Computed values

When a Ga atom (neighbours O at 1.84, 1.84, 1.84 and 1.90 Å; nearest metal Zn at 2.99 Å; 3.62 Å from the defect) at an O vacancy holding one H (charge 0; as H on metal; the missing O was bonded to 3 Ga; nearest metals Ga at 1.7 Å, Ga at 1.9 Å, Ga at 2.1 Å, Zn at 2.6 Å and Zn at 3.4 Å) in amorphous Ga-Zn mixed oxide with a molar Ga-to-Zn ratio of 1:2 is calculated with HSE06 on r2SCAN geometries (remark: not checked against measurements; a learned potential made the glass; it may ionize in a larger cell; this method's Ga and In couplings were 30 to 70% too small in two measured radicals; the isotropic part lacks core polarization; this form is never the stable one in HSE06), the isotropic ⁶⁹Ga hyperfine coupling is 68.3 MHz, the principal ⁶⁹Ga hyperfine value (smallest in size) is 65.6 MHz, the principal ⁶⁹Ga hyperfine value (middle in size) is 65.8 MHz and the principal ⁶⁹Ga hyperfine value (largest in size) is 73.5 MHz.